Formula	Space group	Case	Functional	Remark	Result	observed
NbTi$_2$C$_2$N	I4mm, No. 107	-	r²SCAN	-	density of states within about 0.4 eV of the Fermi energy 0.324 states/eV per atom	-
intermetallic Nb$_{12}$CuPb$_3$	Fm$\bar{3}$, No. 202	-	HSE06	-	density of states within about 0.4 eV of the Fermi energy 1.026 states/eV per atom; energy of mixing ΔE$_{mix}$ (reference states: Nb$_3$Cu and Nb$_3$Pb, both in space group Pm$\bar{3}$n) 41.67 meV atom⁻¹	-
Ga$_2$TeSe	-	neutral Te vacancy (VTe) in a sheet, 32-atom simulation cell, with respect to the elemental phases	HSE06	-	E$_{form}$ 2.5 eV	-
Au$_4$GeBi$_2$	P2$_1$/m, No. 11	neutral Ge self-interstitial (Ge$_{\mathrm{i}}$), cell size N$_{atoms}$ = 28	r²SCAN	-	density of states within about 0.4 eV of the Fermi energy 0.362 states/eV per atom	-
(010)-oriented RhAsS surface	Pca2$_1$, No. 29	11.5 Å thick film	PBEsol	-	electron affinity 4.7 eV	-
Pd4Au4Ag	I4/mmm	(100) surface, 12.7 Å film	PBEsol	-	specific surface energy 1.6 J m⁻²	-
AgIn	P21/m	(100) surface, 13.0 Å film	HISS	doubtful: it includes the strain energy of another functional's geometry	specific surface energy 0.6 J m⁻²	-
Hf3Co2Ga4	P3	neutral Co vacancy (next to 6 Ga and 3 Hf), 27-atom cell	r²SCAN	-	average outward relaxation of the first-neighbor shell around the defect 0.013 angstrom; maximum atomic displacement in the host lattice 0.066 angstrom	-
(111)-oriented fcc NpH$_2$ surface	-	5.9 Å thick film	r²SCAN	not the ground state	specific surface energy 0.9 J m⁻²	-
Ba$_3$LaSn$_2$O$_9$ (barium lanthanum tin oxide)	P$\bar{3}$m1, No. 164	neutral La-on-Ba antisite defect (LaBa) (site 2 of 2), cell size N$_{atoms}$ = 30	vdW-DF3-opt2	-	density of states within about 0.4 eV of the Fermi energy 0.606 states/eV per atom	-
CrTe2I	C2/m	-	r²SCAN+rVV10	-	highest spin magnetic moment among all atomic sites 3.328 μB	-
intermetallic Hf$_6$Co$_4$Cu$_5$Au	Amm2, No. 38	-	r²SCAN+rVV10	-	density of states within about 0.4 eV of the Fermi energy 0.678 states/eV per atom	-
BaMg$_2$Sb$_2$ (barium magnesium antimonide)	C2/c, No. 15	Te dopant on a Sb site (TeSb), sublattice concentration 1/16	MACE-MPA-0 (machine-learned potential)	-	ΔE$_{sub}$ -0.8 eV	-
Ga7P2As2Sb3	Cm	neutral Ga-on-As antisite (site 1 of 2), 42-atom cell, from the pure elements	LDA	doubtful: it includes the strain energy of another functional's geometry	E$_{form}$ 1.6 eV	-
CaSn$_2$O$_3$ (calcium tin oxide)	Pnma, No. 62	-	rVV10	-	reciprocal of the direction-averaged inverse hole effective mass 1.348 m₀; Voigt–Reuss–Hill shear modulus 17.05 GPa; VRH Young's modulus 43.13 GPa; Poisson's ratio ν$_H$ in the Hill approximation 0.265	-
(11$\bar{2}$0)-oriented Y$_2$SSeH$_2$ surface	P$\bar{3}$m1, No. 164	3.8 Å thick film	HISS	-	calculated electronic band gap 2.8 eV	-
Hf$_2$NiC (hafnium nickel carbide)	Cmcm, No. 63	(110)-oriented surface, 16.4 Å thick film	PBEsol	-	calculated electronic band gap 0.0 eV	-
(100)-oriented intermetallic Nb$_2$Pd surface	I4/mcm, No. 140	9.5 Å thick film	r²SCAN	-	work function φ 4.1 eV	-
SnMo$_3$S$_7$Te	P3m1, No. 156	Sc dopant on a Mo site (ScMo) (site 1 of 3), sublattice concentration 1/9	LDA	-	density of states within about 0.4 eV of the Fermi energy 0.203 states/eV per atom	-
(010)-oriented SnCdGe$_2$O$_6$ surface	C2/c, No. 15	10.0 Å thick film	BLYP	-	ionization potential (IP) 5.2 eV	-
HfNb3CN2	Imm2	-	r²SCAN	-	formation energy from the elements -1.1 eV per atom	-
Pt$_2$NiGe$_4$ (platinum nickel germanide)	R$\bar{3}$m, No. 166	neutral Pt vacancy (VPt), 28-atom simulation cell, with respect to the elemental phases	SevenNet-l3i5 (machine-learned potential)	-	E$_{form}$ 1.4 eV	-
Ba$_3$ScNb$_2$O$_9$ (barium scandium niobium oxide)	P$\bar{3}$m1, No. 164	La dopant on a Ba site (LaBa) (site 2 of 2), sublattice concentration 1/6	HSE06	-	density of states within about 0.4 eV of the Fermi energy 0.228 states/eV per atom	-
intermetallic ThIrAl	P31m, No. 157	Ru dopant on an Ir site (RuIr) (next to 3 Al and 6 Th), sublattice concentration 1/9	r²SCAN+rVV10	-	density of states within about 0.4 eV of the Fermi energy 0.586 states/eV per atom	-
Pb$_4$SeTe$_3$	Pm, No. 6	neutral Pb self-interstitial (Pb$_{\mathrm{i}}$), cell size N$_{atoms}$ = 32	r²SCAN	-	maximum atomic displacement in the host lattice 0.675 angstrom	-
(110)-oriented intermetallic W$_4$Mo$_3$ surface	C2/m, No. 12	13.0 Å thick film	r²SCAN	-	work function φ 4.5 eV	-
CuBi$_3$GeSe$_7$	P6$_3$, No. 173	-	r²SCAN	-	V/N 27 A^3/atom	-
intermetallic MgY$_3$Cu$_8$	Cm, No. 8	Au dopant on a Cu site (AuCu) (site 3 of 4), sublattice concentration 1/24	PET-OMAD-S (machine-learned potential)	-	ΔE$_{sub}$ -0.9 eV	-
TlCl (thallium chloride)	Fm$\bar{3}$m, No. 225	(001)-oriented surface, 12.7 Å thick film	GW (G₀W₀@r²SCAN)	-	calculated direct band gap 5.129 eV	bulk TlCl (CsCl structure, Pm-3m): smallest direct gap = 3.41 eV (4.2 K, X6+ to X6-)
BeZnGe2As4	C2	-	PET-MAD-S 1.6 (machine-learned potential)	-	V/N 21 A^3/atom	-
intermetallic PdZn$_5$	P$\bar{6}$2m, No. 189	neutral Zn vacancy (VZn) (next to 3 Pd and 9 Zn), cell size N$_{atoms}$ = 36	HISS	-	density of states within about 0.4 eV of the Fermi energy 0.230 states/eV per atom	-
HfRhGe	P-62m	(10-10) surface, 11.3 Å film	PBEsol	-	work function φ 4.0 eV	-